Calculated properties

Mg4TaNbN6 (Cm, No. 8) | r²SCAN | cell parameter a 5.953 Å | lattice constant b 10.13 Å | c-axis length 5.241 Å | density 4.785 g/cm^3 | avg. NN distance rNN 1.975 Å | conventional-cell β 90.02 degrees
LaLuV2O8 (I-4m2, No. 119) | r2SCAN+D3(BJ)-ATM | static dielectric constant 12